We ran PBEsol on a neutral Ru vacancy in RuIr5 (space group Cmmm) (36-atom cell, Ru-rich) (remark: doubtful) and found that its energy of formation is 2.46 eV.
We ran optB88-vdW on a neutral Pt antisite on the S site in orthorhombic Pt3Cs2S4 (space group Fmmm) (36-site supercell, all Δμ = 0 relative to the elemental phases) (remark: doubtful: it includes the strain energy of another functional's geometry) and found that its energy of formation is 2.89 eV.
We ran SevenNet-0 (machine-learned potential) on a neutral Si vacancy defect (site 6 of 8) in triclinic ordered Si0.5Ge0.3125Sn0.1875 (space group P1) (32-site supercell, all Δμ = 0 relative to the elemental phases) and found that its energy of formation is 0.51 eV.
We ran r²SCAN on a neutral Al vacancy defect (next to 1 P and 3 Sb) in trigonal ordered Ga0.5Al0.5P0.5Sb0.5 (space group P3m1) (48-site supercell, all Δμ = 0 relative to the elemental phases) (remark: doubtful) and found that its energy of formation is 2.36 eV.
When a neutral H interstitial in cubic InCuNi4 (space group F-43m) (24-site supercell, all Δμ = 0 relative to the elemental phases) is calculated with optB88-vdW (remark: not the ground state; doubtful: it includes the strain energy of another functional's geometry), the energy of formation is 0.31 eV.
When a neutral Ti vacancy in Zr2TiC2 (space group C2/m) (30-atom cell, from the pure elements) is calculated with r²SCAN, the energy of formation is 4.62 eV.
When a neutral Te antisite on the S site (next to 1 Nb and 2 Re) in orthorhombic ReNbS2Te2 (space group Imm2) (36-site supercell, all Δμ = 0 relative to the elemental phases) is calculated with r²SCAN, the energy of formation is 1.23 eV.
We ran HSE06 on a neutral O vacancy defect (site 2 of 3) in monoclinic KCrC4H4O10 (space group C2/m) (40-site supercell, all Δμ = 0 relative to the elemental phases) and found that its energy of formation is 4.45 eV.
We ran PBEsol on a neutral H vacancy defect in monoclinic H4MnO2Br2 (space group C2/m) (36-site supercell, all Δμ = 0 relative to the elemental phases) (remark: not the ground state) and found that its energy of formation is 1.25 eV.
We ran SOGGA on a neutral Cr-on-As antisite (next to 3 Cr and 6 Ti) in TiCrAs (space group P-62m) (27-atom cell, from the pure elements) (remark: doubtful: it includes the strain energy of another functional's geometry) and found that its energy of formation is 3.50 eV.
We ran OFR2 on a neutral N interstitial in monoclinic Ni7Sc3B2 (space group C2/m) (36-site supercell, all Δμ = 0 relative to the elemental phases) (remark: doubtful: it includes the strain energy of another functional's geometry) and found that its energy of formation is -0.44 eV.
We ran MACE-MPA-0 (machine-learned potential) on a neutral Pd antisite on the Ni site in cubic In2NiPd (space group Fm-3m) (32-site supercell, all Δμ = 0 relative to the elemental phases) and found that its energy of formation is -0.90 eV.